According to DFT (r2SCAN), gallium on the aluminum site in alpha-Al2O3 (R-3c) (q = -2, Ga displaced from the lattice site after relaxation) has a distance of the gallium atom from its nominal lattice position of 0.51 Å.

At the DFT (r2SCAN) level, gallium on the carbon site in 4H-SiC (P6_3mc) (4H host, defect with net charge -1 on the hexagonal carbon lattice site) shows a distance of the gallium atom from its nominal lattice position of 0.00 Å.